Calculated properties

formula, space group, case, method, remark, result
Sc₈Se₃S₄, C2/m, "neutral Se self-interstitial, 30-atom cell, from the pure elements", r2SCAN+SOC, doubtful: it includes the strain energy of another functional's geometry, defect formation energy -3.80 eV
Co4Al2Si3Ge, Cm, -, PBEsol, -, ΔEf -0.55 eV/atom
NbW₂MoB₄, Amm2, "B-site Ga (site 1 of 3), 1 in 12", PBEsol, doubtful: two programs disagree under PBEsol, ΔE_sub 3.06 eV
HfTi7Zn4N4, Aem2, far pair, PET-MAD-S 1.6 (machine-learned potential), -, energy change ΔE on forming the pair from isolated defects 0.006 eV
trinickel aluminide (Ni₃Al), Pmmn, "(100)-oriented surface, 4.0 Å film", MS-PBEl, doubtful: it includes the strain energy of another functional's geometry, surface energy σ 2.07 J/m²
Mg₂IrZn₂, C2/c, -, PBEsol, without LO-TO splitting, highest phonon wavenumber at q = 0 (without LO–TO splitting) 344 cm^-1
Ti5C3P2, R-3m, "B substituting for C (site 1 of 2), 1 in 12", PBEsol, -, mean density of states in a window of roughly ±0.4 eV centred on EF 0.435 states/eV per atom
Ti4VAl, Amm2, -, PBEsol, doubtful: the cell and its end members may not have kept one structure, V₅Al–Ti₅Al mixing energy (Cmmm endmembers as reference) 41.19 meV per atom
InGa₃Al₃N₇, R3m, "neutral vacant Ga site (site 2 of 3), 42-atom cell", r2SCAN+rVV10, -, net spin magnetic moment per cell 3 μB; largest on-site spin moment 0.615 μB
chalcopyrite MgSiAs2, I-42d, "Ga substituting for Mg, 1 in 16", PBEsol, doubtful, ΔE_sub 1.41 eV
HgZn₄S₃Te₂ (010) surface, Cm, 8.1 Å film, HISS, -, ionization potential 6.43 eV
MgPd₄Zn₃, P4/mmm, "neutral Pd on the Mg site, 32-atom cell, from the pure elements", HSE06, doubtful: it includes the strain energy of another functional's geometry, defect formation energy 0.97 eV